Simulation summary

SiO2(101) (α-cristobalite, 4.9 single silanols/nm²), band of the bend of OH bonded to Si (mixed with the Si-O stretch of OH bonded to Si; motion of the slab's own bonds; one mode per cell) at the reacting site before the step O-H* + SiH3(NiPr2) → O-SiH3* + HNiPr2, 1.6 nm² per periodic cell
functional: PBEsol
remark: not checked against measurements; rough, from few k-points
total in-plane IR intensity per cell (both components added): 110 km/mol